Computed values

dialuminum triselenide (space group Pna2_1, No. 33), uniaxial [100] strain of -0.8%
functional: GGA-PBEsol
calculated smallest direct gap: 1.013 eV
observed: unstrained Al2Se3 (defect wurtzite, P63mc): band gap 3.1 eV (300 K)

SnY4S7 (space group P-3m1, No. 164)
functional: M06-HF
calculated smallest direct gap: 6.000 eV

Mg2Zn5Se2Te5 (space group R3m, No. 160)
functional: GGA-PBEsol
calculated smallest direct gap: 0.563 eV

MgBi2O4 (space group C2/m, No. 12), at a pressure of 4.5 GPa
functional: r2SCAN0+SOC
calculated smallest direct gap: 4.305 eV

C2I4O2Pt2 (space group C2/c, No. 15)
functional: r2SCAN+D3(BJ)
calculated smallest direct gap: 1.901 eV

Cd3ZnSSe3 (space group P3m1, No. 156), uniaxial [1-100] strain of -0.75%
functional: GGA-PBEsol
calculated smallest direct gap: 0.474 eV

Li4TeO5 (space group I4/m)
functional: HSE
calculated smallest direct gap: 4.857 eV

Al4AsSb3 (space group I-42m)
functional: HSE
calculated smallest direct gap: 1.675 eV
hole mass (harmonic mean over directions): 0.210 m_e

C10H12O8 (space group P-1, No. 2), at a pressure of 3 GPa
functional: HSE06+D3(BJ)
calculated smallest direct gap: 4.549 eV

ZnHfO3 (space group R3c, No. 161)
functional: TASK
calculated smallest direct gap: 5.453 eV

HfSn3S6Se2 (space group P3m1, No. 156)
functional: optB88-vdW
calculated smallest direct gap: 0.946 eV

Cd3BeSeTe3 (space group P3m1)
functional: evGW0@r2SCAN
calculated smallest direct gap: 1.722 eV

Sn2Zn3Te2O3 (space group P1, No. 1)
functional: DD-r2SCANH
calculated smallest direct gap: 1.549 eV

W2Mo2Se3Te5 (space group Cm)
functional: B3PW91
calculated smallest direct gap: 1.884 eV

In5AlAs2P4 (space group P1)
functional: HSE
calculated smallest direct gap: 1.510 eV
hole mass (harmonic mean over directions): 0.234 m_e

Zr2SnS6 (space group P-3m1, No. 164)
functional: r²SCAN
calculated smallest direct gap: 2.011 eV